DFT results

- unsupported 6-cation-layer ZrO2 (001) slab cleaved from the monoclinic P21/c phase, 1 Si (on Zr) per 54 Å² 2×1 cell, clean faces, dopants in the first cation layer: LDA on r2SCAN+rVV10 geometries (remark: not checked against measurements) Si substitution energy referenced to α-cristobalite (taken up) and monoclinic ZrO2 (given off) -0.860 eV per Si, change in vacuum-level offset upon doping (face nearer the dopants minus far face) -0.22 eV